DFT results

We ran r²SCAN+rVV10 on the etch step (*Ge)2(*GeF)SiF + HF(g) → (*Ge)(*GeF)SiF2 + *GeH (HF breaking the Si-Ge back bond; Ge in place of three of the site's Si neighbours) on dimerized Si(100)-(2×1) with one terminal Si-F bond per dimer atom (1.18 nm² surface cell) and found that its Si-F distance at the transition state (a bond that the reaction forms) is 1.87 Å, its Ge-H distance at the transition state (a bond that the reaction forms) is 1.98 Å, its F-H distance at the transition state (a bond that the reaction breaks) is 1.05 Å, its Si-Ge distance at the transition state (a bond that the reaction breaks) is 2.82 Å and its lower bound on the transition state's imaginary frequency is 392 cm-1.
When the etch step (*O)3SiF + HF(g) + HF(g) → (*O)2SiF2 + *OH + HF(g) (HF breaking the Si-O back bond, with a second HF as the proton's relay) on amorphous SiO2 with 4.1 OH per nm² (at a site where one Si atom starts bonded to F at 1.59, O at 1.60, O at 1.62, O at 1.63 Å, 1.45 nm² cell) is calculated with r²SCAN+rVV10 (remark: one patch of a glass that a learned potential made; one site of one small amorphous model; the reference surface relaxed to a lower form; the surface is metastable, as it has a lower form), the Si-F distance at the transition state (a bond that the reaction forms) is 1.90 Å, the F-H distance at the transition state (a bond that the reaction forms) is 1.15 Å, the O-H distance at the transition state (a bond that the reaction forms) is 1.18 Å, the F-H distance at the transition state (a bond that the reaction breaks, shorter of two) is 1.14 Å, the F-H distance at the transition state (a bond that the reaction breaks, longer of two) is 1.16 Å and the Si-O distance at the transition state (a bond that the reaction breaks) is 1.77 Å.